First-principles data

YCo2Si2 in I4/mmm, on the lattice of YCo2Ge2 by PBEsol -> theoretical band-gap energy 0.0 eV